Calculated properties

Mg5PrY2 (I4/mmm) by SOGGA => net magnetic moment 0.3 μB per atom
C2H4Sb4 (P21/c, No. 14) by HSE06+D3(BJ) => density of states within about 0.4 eV of the Fermi level 0.118 states/eV per atom
ZrFeCoIn (F-43m, No. 216) by PET-OMat-S (machine-learned potential) => volume 15 Å³ per atom
CoCuAl2 (Imm2, No. 44) by MACE-MPA-0 (machine-learned potential) => volume 13 Å³ per atom
C4H6Cl10Ge4 (P-1, No. 2), [010] axis strained uniaxially by -1% by r2SCAN+D3(BJ) => computed smallest direct gap 4.427 eV
W2SnS6 (P3m1), -2% biaxial strain in the (0001) plane by r2SCAN+D3(BJ) => strain normal to the (0001) plane 0.835 %
Cd3Al2P4 (C2/c) by AM05 (remark: doubtful: it includes the strain energy of another functional's geometry) => formation energy -0.2 eV per atom
Y4GaScN6 (C2/m, No. 12) by evGW0@r2SCAN => computed smallest direct gap 2.139 eV